First-principles data

compound	space group	case	functional	result
AgAuZn2	Fm-3m	(110) surface	r²SCAN	surface energy 0.95 J m-2
chalcopyrite LiGaTe2	-	-	derived from AMSET without the carriers' screening of phonons (r2SCAN's bands fitted to HSE06's, with spin-orbit coupling), and from the phonons' Boltzmann equation (r2SCAN+rVV10)	ZT_max (n-type, T = 600 K, κph scaled from 300 K) 0.308